Simulation summary

Within r2SCAN+rVV10, I4/mmm La2BiO2(101) on P6/mmm Li3N(11-20) (remark: this method failed a lab check: work of separation) is found to have an interfacial work of separation of 1.12 J/m².
Within r2SCAN+rVV10, P4mm BaTiO3(100) on Fm-3m BaS(100) is found to have an interfacial work of separation of 0.764 J/m², a minimum distance across the interface d$_{min}$ of 2.36 angstrom and an interface dipole Δ of 1.09 eV.
platinum(111) (Fm$\bar{3}$m) on a zirconia(101) (P4$_2$/nmc) substrate was studied in r2SCAN+rVV10 (remark: this method failed a lab check: work of separation), where its interfacial work of separation equals 1.37 J/m².
Within r2SCAN+rVV10, LaPt$_2$(110) (Fd$\bar{3}$m) on an AlGaN$_2$(100) (Pmc2$_1$) [wurtzite (11-20)] substrate (remark: this method failed a lab check: work of separation) is found to have an interfacial work of separation of 2.17 J/m².
Fm-3m Cu(100) on I4/mmm SnF4(001) was studied in r2SCAN+rVV10 (remark: this method failed a lab check: work of separation), where its interfacial work of separation equals 0.605 J/m².
Fm-3m Pt(111) on P-3m1 BaMg2Sb2(0001) was studied in r2SCAN+rVV10 (remark: this method failed a lab check: work of separation), where its interfacial work of separation equals 2.28 J/m².
Within r2SCAN+rVV10, lutetium(0001) (P6$_3$/mmc) on a magnesium germanide (111) (Fm$\bar{3}$m) substrate (remark: this method failed a lab check: work of separation) is found to have an interfacial work of separation of 1.67 J/m².
Within r2SCAN+rVV10, indium phosphide (110) (F$\bar{4}$3m) on an arsenic telluride (201) (C2/m) substrate is found to have an interfacial work of separation of 0.323 J/m², a minimum distance across the interface d$_{min}$ of 2.50 angstrom and an interface dipole Δ of 0.282 eV.
Within r2SCAN+rVV10, Ni(001) on ZrO2(001) (tetragonal zirconia structure) (remark: this method failed a lab check: a work of adhesion's change between two substrates) is found to have an interfacial work of separation of 1.76 J/m², a work of adhesion (limited to the metal's work of cohesion) of 1.76 J/m² and a wetting angle θ of 113 degrees. As measured, Ni on ZrO2 has a work of adhesion of 0.9 J/m² (liquid metal).
Fm-3m HoTe(100) on Fm-3m NaBr(100) was studied in r2SCAN+rVV10 (remark: this method failed a lab check: work of separation), where its interfacial work of separation equals 0.442 J/m².
Ti$_3$Se$_4$(10$\bar{1}$0) (P6$_3$/m) on a beryllium selenide (110) (F$\bar{4}$3m) substrate was studied in r2SCAN+rVV10 (remark: this method failed a lab check: work of separation), where its interfacial work of separation equals 0.994 J/m².
Within r2SCAN+rVV10, silver(100) (Fm$\bar{3}$m) on a magnesium antimonate (001) (P4$_2$/mnm) substrate, coincidence cell 2 (remark: this method failed a lab check: work of separation) is found to have an interfacial work of separation of 1.65 J/m².
Cr(110) on MoC(10−11) (tungsten carbide structure) was studied in r2SCAN+rVV10, where its interfacial work of separation equals 3.95 J/m², its work of adhesion (limited to the metal's work of cohesion) equals 3.95 J/m², its wetting angle θ equals 74.9 degrees and its interfacial distance equals 2.01 angstrom.
calcium(111) (Fm$\bar{3}$m) on a dihafnium sulfide (0001) (P6$_3$/mmc) substrate, coincidence cell 2 was studied in r2SCAN+rVV10, where its interfacial work of separation equals 2.87 J/m², its minimum distance across the interface d$_{min}$ equals 2.60 angstrom and its ΔΦ (film relative to the substrate) equals -2.86 eV.
Within r2SCAN+rVV10, yttrium scandate (001) (Pnma) on a barium magnesium tungstate (110) (Fm$\bar{3}$m) substrate is found to have an interfacial work of separation of 1.57 J/m², a minimum distance across the interface d$_{min}$ of 2.08 angstrom and an interface dipole Δ of -0.0893 eV.
Fm-3m Ir(100) on P213 CoSi(100) was studied in r2SCAN+rVV10, where its interfacial work of separation equals 4.89 J/m², its minimum distance across the interface d$_{min}$ equals 2.26 angstrom and its ΔΦ (film relative to the substrate) equals 1.11 eV.
R-3c Al2O3(0001) on F-43m ZnTe(110) was studied in r2SCAN+rVV10, where its interfacial work of separation equals 0.460 J/m², its minimum distance across the interface d$_{min}$ equals 2.00 angstrom and its interface dipole Δ equals -0.213 eV.
scandium monosilicide (111) (Cmcm) on a NbGa$_3$(112) (I4/mmm) substrate was studied in r2SCAN+rVV10, where its interfacial work of separation equals 2.36 J/m², its minimum distance across the interface d$_{min}$ equals 2.51 angstrom and its ΔΦ (film relative to the substrate) equals -0.213 eV.
P-3m1 Sc2C(0001) on Ccce AuSn4(001) was studied in r2SCAN+rVV10, where its interfacial work of separation equals 2.67 J/m², its minimum distance across the interface d$_{min}$ equals 2.85 angstrom and its ΔΦ (film relative to the substrate) equals -0.127 eV.
an yttrium(0001) coating on calcium fluoride (110) (fluorite structure) was studied in r2SCAN+rVV10 (remark: this method failed a lab check: a work of adhesion's change between two substrates), where its interfacial work of separation equals 0.850 J/m², its work of adhesion (limited to the metal's work of cohesion) equals 0.854 J/m² and its wetting angle θ equals 107 degrees.
ScAuSn(100) (F$\bar{4}$3m) on a magnesium oxide (100) (Fm$\bar{3}$m) substrate was studied in r2SCAN+rVV10, where its interfacial work of separation equals 0.551 J/m², its minimum distance across the interface d$_{min}$ equals 2.45 angstrom and its interface dipole Δ equals 0.951 eV.
Within r2SCAN+rVV10, P-6m2 WN(10-10) on Fm-3m Al(100), fit 4 is found to have an interfacial work of separation of 1.96 J/m², a minimum distance across the interface d$_{min}$ of 2.07 angstrom and a ΔΦ (film relative to the substrate) of 0.633 eV.
rhenium(0001) (P6$_3$/mmc) on an osmium(0001) (P6$_3$/mmc) substrate was studied in r2SCAN+rVV10, where its interfacial work of separation equals 7.02 J/m², its minimum distance across the interface d$_{min}$ equals 2.70 angstrom and its ΔΦ (film relative to the substrate) equals -0.317 eV.
magnesium oxide (100) (Fm$\bar{3}$m) on a strontium stannate (010) (Pnma) substrate was studied in r2SCAN+rVV10, where its interfacial work of separation equals 2.11 J/m², its minimum distance across the interface d$_{min}$ equals 2.10 angstrom and its interface dipole Δ equals -0.894 eV.
Within r2SCAN+rVV10, iridium(110) (Fm$\bar{3}$m) on a cobalt disilicide (110) (Fm$\bar{3}$m) substrate, coincidence cell 2 is found to have an interfacial work of separation of 5.23 J/m², a minimum distance across the interface d$_{min}$ of 2.37 angstrom and a ΔΦ (film relative to the substrate) of 0.188 eV.
MgAu(110) (Pm$\bar{3}$m) on an AlGaN$_2$(010) (Pmc2$_1$) [wurtzite (10-10)] substrate, coincidence cell 2 was studied in r2SCAN+rVV10 (remark: this method failed a lab check: work of separation), where its interfacial work of separation equals 1.59 J/m².
sodium fluoride (100) (Fm$\bar{3}$m) on a Te$_2$SO$_7$(010) (Pmn2$_1$) substrate was studied in r2SCAN+rVV10, where its interfacial work of separation equals 0.121 J/m², its minimum distance across the interface d$_{min}$ equals 2.38 angstrom and its interface dipole Δ equals -0.0825 eV.
lead iodide (0001) (P6$_3$mc) [4H polytype] on a cadmium telluride (111)A (F$\bar{4}$3m) substrate, coincidence cell 2 was studied in r2SCAN+rVV10, where its interfacial work of separation equals 0.244 J/m², its minimum distance across the interface d$_{min}$ equals 3.44 angstrom and its interface dipole Δ equals -0.353 eV.
Within r2SCAN+rVV10, P6/mmm ZrB2(0001) on Fm-3m Li3Sb(111), fit 3 (remark: this method failed a lab check: work of separation) is found to have an interfacial work of separation of 2.26 J/m².
BaTiSi$_3$O$_9$(0001) (P$\bar{6}$c2) on a gallium nitride (0001)A (P6$_3$mc) substrate was studied in r2SCAN+rVV10, where its interfacial work of separation equals 2.34 J/m², its minimum distance across the interface d$_{min}$ equals 1.65 angstrom and its interface dipole Δ equals -1.06 eV.
Co$_2$FeAl(100) (Fm$\bar{3}$m) on a lithium hydroxide (001) (P4/nmm) substrate was studied in r2SCAN+rVV10 (remark: this method failed a lab check: work of separation), where its interfacial work of separation equals 0.467 J/m².
potassium chloride (100) (Fm$\bar{3}$m) on a BaMg$_2$As$_2$(10$\bar{1}$1) (P$\bar{3}$m1) substrate was studied in r2SCAN+rVV10, where its interfacial work of separation equals 0.481 J/m², its minimum distance across the interface d$_{min}$ equals 2.62 angstrom and its interface dipole Δ equals -1.12 eV.